{"compound": "gaseous Sb(SiMe3)⁺", "system": "doublet, rearranged, cation of: (trimethylsilyl)antimony", "method": "ωB97X-D3(BJ)", "r(Sb-Si) [Å]": 2.413}